Simulation summary

- trigonal WMo3S6Te2 (No. 156), iron substituting for molybdenum (site 3 of 3), 16.7% Fe-doped: HSE calculated gap between filled and empty levels 0.000 eV, net spin moment of the cell 2 μB, largest spin moment on one atom 2.800 μB
- orthorhombic TaVO5 (No. 62), zinc substituting for vanadium, sublattice concentration 1/4: DD-r2SCANH calculated gap between filled and empty levels 0.000 eV, net spin moment of the cell 3 μB, largest spin moment on one atom 1.072 μB
- tetragonal Ba2SrNBi (No. 123): HSEsol calculated gap between filled and empty levels 0.217 eV
- triclinic In2Ga5As2Sb5 (No. 1), silicon substituting for gallium (site 2 of 5), sublattice concentration 1/10: r²SCAN calculated gap between filled and empty levels 0.000 eV